Calculated properties

(101)-oriented α-cristobalite SiO2 with a single-silanol surface concentration of 4.9 × 10¹⁴ cm⁻², C atom (in C2H6ClO3Si; bonded to 3 H and Si) of the adsorbed product of the step O-SiMe2Cl* + O3 → O-SiMeCl(OOOMe)* (earlier: SiMe2Cl2 binds at O-H and loses Cl as HCl), θ = 0.61 nm⁻²
functional: PBEsol ΔSCF on r2SCAN+rVV10 geometries
remark: its lab check passed, but had no case like this; the product may have lower forms
C 1s core-level binding energy (CLBE, from the surface's pre-adsorption vacuum level, aligned to one measured peak): 290.10 eV

bare W(110), C atom (bonded to 3 H and N; C-N 1.44 Å; one of 4 alike) of intact adsorbed Sn(NMe2)4, coverage 0.88 per nm²
functional: r2SCAN ΔSCF on r2SCAN+rVV10 geometries
remark: its lab check passed, but had no case like this; at best metastable, as a reacted form is lower
binding energy of the C 1s photoemission line (zero at the Fermi level, calibrated using one measured line): 285.04 eV

pristine RuAl(110), C atom (bonded to O and 2 C) of intact adsorbed phenol, θ = 1.00 nm⁻²
functional: r2SCAN ΔSCF on r2SCAN+rVV10 geometries
remark: its lab check passed, but had no case like this
binding energy of the C 1s photoemission line (zero at the Fermi level, calibrated using one measured line): 285.83 eV

bare Cu(111) slab, C atom (bonded to 3 H and C) of intact adsorbed C2H5, θ = 1.14 nm⁻²
functional: PBEsol ΔSCF on r2SCAN+rVV10 geometries
binding energy of the C 1s photoemission line (zero at the Fermi level, calibrated using one measured line): 284.36 eV

Ru(0001) slab with an ordered (2×2) overlayer of O adatoms in threefold hcp positions (¼ monolayer), C atom (bonded to 2 H, C and Si) of intact adsorbed Si(nPr)(OMe)3, θ = 0.57 nm⁻²
functional: r2SCAN ΔSCF on r2SCAN+rVV10 geometries
remark: its lab check passed, but had no case like this
binding energy of the C 1s photoemission line (zero at the Fermi level, calibrated using one measured line): 284.45 eV

amorphous Al2O3 with 7.2 OH groups/nm², C atom (in C12H33N4Zr; bonded to 2 H, N and C; one of 4 alike) of reacted Zr(NEtMe)4 (turned into C12H33N4Zr (with H from the slab, on O)), θ = 0.45 nm⁻²
functional: HSE06 ΔSCF on r2SCAN+rVV10 geometries
remark: its lab check passed, but had no case like this; one small patch, and a learned potential made the glass; the surface is metastable, as it has a lower form; other products may be lower
C 1s core-level binding energy (CLBE, from the surface's pre-adsorption vacuum level, aligned to one measured peak): 290.85 eV

Mo(110), with half a layer of O in threefold hollows (2×1), C atom (in C3H8N; bonded to 2 H, N and C) of reacted Zr(NEtMe)4 (split into C9H24N3Zr (on Mo and O) and C3H8N (on Mo)), coverage 0.55 per nm²
functional: RPBE ΔSCF on r2SCAN+rVV10 geometries
remark: its lab check passed, but had no case like this; other products may be lower
binding energy of the C 1s photoemission line (zero at the Fermi level, calibrated using one measured line): 285.20 eV

partially F-terminated AlN(0001) (three F to every four top Al atoms), C atom (in C2H6Ga; bonded to 3 H and Ga) of reacted GaMe3 (split into C2H6Ga (on Al and F) and CH3 (on Al)), θ = 1.00 nm⁻²
functional: PBEsol ΔSCF on r2SCAN+rVV10 geometries
remark: its lab check passed, but had no case like this; the slab has an unscreened polarization field; the slab's own field lowers the top's lines by roughly 0.55 eV against the substrate's; other products may be lower
C 1s core-level binding energy (CLBE, from the surface's pre-adsorption vacuum level, aligned to one measured peak): 290.05 eV

p(2×2) asymmetric-dimer reconstruction of clean Si(100), C atom (bonded to H and 2 C; one of 3 alike) of intact adsorbed phenol, θ = 0.85 nm⁻²
functional: HSE06 ΔSCF on r2SCAN+rVV10 geometries
C 1s core-level binding energy (CLBE, from the surface's pre-adsorption vacuum level, aligned to one measured peak): 289.17 eV

p(2×2) asymmetric-dimer reconstruction of clean Ge(100), C atom (in C2H6N; bonded to 3 H and N; one of 2 alike) of the adsorbed product of the step SiH(NMe2)3 → SiH(NMe2)2* + NMe2*, θ = 0.78 nm⁻²
functional: HSE06 ΔSCF on r2SCAN+rVV10 geometries
remark: its lab check passed, but had no case like this; the product may have lower forms
C 1s core-level binding energy (CLBE, from the surface's pre-adsorption vacuum level, aligned to one measured peak): 290.01 eV

hydroxylated m-ZrO2(-111) slab with 4.5 bridge-bonded OH per nm² of surface, C atom (in C11H19O2; bonded to H and 2 C) of reacted 2,2,6,6-tetramethyl-3,5-heptanedione (enol) (split into C11H19O2 (on Zr) and H (on O)), θ = 0.56 nm⁻²
functional: HSE06 ΔSCF on r2SCAN+rVV10 geometries
remark: its lab check passed, but had no case like this; other products may be lower
C 1s core-level binding energy (CLBE, from the surface's pre-adsorption vacuum level, aligned to one measured peak): 288.94 eV

bare Ir(111), C atom (in C5H4; bonded to 2 C, and to 2 Ir of the surface) of the adsorbed product of the step C5H5* → C5H4* + H* (earlier: Cp is adsorbed alone), coverage 0.98 per nm²
functional: PBEsol ΔSCF on r2SCAN+rVV10 geometries
remark: its lab check passed, but had no case like this; the product may have lower forms
binding energy of the C 1s photoemission line (zero at the Fermi level, calibrated using one measured line): 284.31 eV

bare Al(111) slab, C atom (in C2H5; bonded to 3 H and C) of reacted GaEt3 (split into C4H10Ga (on Al) and C2H5 (on Al)), θ = 0.91 nm⁻²
functional: PBEsol ΔSCF on r2SCAN+rVV10 geometries
remark: its lab check passed, but had no case like this; other products may be lower
binding energy of the C 1s photoemission line (zero at the Fermi level, calibrated using one measured line): 284.46 eV

bare β-Si3N4(0001), C atom (bonded to 3 H and C; 3.5 Å above the adsorbate-free surface's top heavy atom; one of 3 alike) of intact adsorbed SiH2(NEt2)2, coverage 0.67 per nm²
functional: PBEsol ΔSCF on r2SCAN+rVV10 geometries
remark: its lab check passed, but had no case like this; the surface is metastable, as it has a lower form; partly dissociated, with a bond stretched by over 18%; at best metastable, as a reacted form is lower
C 1s core-level binding energy (CLBE, from the surface's pre-adsorption vacuum level, aligned to one measured peak): 290.81 eV

anatase TiO2(001) hydroxylated to 4.7 terminal OH groups/nm², C atom (bonded to 3 H and C) of intact adsorbed HexSH, θ = 0.78 nm⁻²
functional: r2SCAN ΔSCF on r2SCAN+rVV10 geometries
remark: its lab check passed, but had no case like this; the real surface's full reconstruction is left out
C 1s core-level binding energy (CLBE, from the surface's pre-adsorption vacuum level, aligned to one measured peak): 289.79 eV

hydroxylated (-111) surface of monoclinic HfO2 with 2.3 terminal and 2.3 bridging OH groups per nm², C atom (bonded to 3 H and C; one of 8 alike) of intact adsorbed Hf(OiPr)4, θ = 0.57 nm⁻²
functional: PBEsol ΔSCF on r2SCAN+rVV10 geometries
remark: its lab check passed, but had no case like this
C 1s core-level binding energy (CLBE, from the surface's pre-adsorption vacuum level, aligned to one measured peak): 289.49 eV